Simulation summary

According to the study of adsorption in HSE06 (starting from r2SCAN+rVV10's structures), the (001) facet of La10Se19 in P42/n has an adsorption energy of O by HSE06 of 1.19 eV, an adsorption energy of S by HSE06 of 0.43 eV and an adsorption energy of O less that of S by HSE06 of 0.76 eV.
According to DFT-r2SCAN, ThZr3N in Pmn21 has an elongation of the equilibrium shape of 1.07, a flatness of the equilibrium shape of 1.209, a share of the equilibrium shape on its main form of face of 26 %, a mean surface energy of the equilibrium shape of 1.54 J/m², a formation energy of a 5 nm particle of -0.447 eV per atom and a sphericity of the equilibrium shape of 0.94.
At the DFT-r2SCAN level, the (110) facet of ScNi in Pm-3m (no spin) shows a surface energy of 1.45 J/m2.
According to DFT-r2SCAN, the (10-11) facet of AlB2-type MnB2 has a surface energy of 1.74 J/m2.
At the DFT-r2SCAN level, Ba3Ti3O8 in Cmcm shows a formation energy of -3.25 eV/atom.
According to r2SCAN, harmonic, SrYCuS3 in Pnma has a lowest optical phonon at Γ (negative if imaginary) by r2SCAN of 36 cm⁻¹, a highest phonon at Γ without the LO shift by r2SCAN of 309 cm⁻¹, a lowest phonon among the waves that double the cell (negative if imaginary) by r2SCAN of 26 cm⁻¹, a most imaginary phonon (negative, or 0 if there is none) by r2SCAN of 0 cm⁻¹, a top of the phonon spectrum by r2SCAN of 317 cm⁻¹ and a mean phonon frequency by r2SCAN of 181 cm⁻¹.
According to the study of adsorption in HSE06 (starting from r2SCAN's structures), the (110) facet of Mo5As4 in I4/m has an adsorption energy of H by HSE06 of -0.097 eV.
According to DFT-r2SCAN, double perovskite Sr2ScSbO6 in P21/c has a depth of the self-trapped electron's level of 2.10 eV, an electron self-trapping energy of 0.66 eV and a self-trapping energy of an electron on a metal or metalloid of 0.66 eV.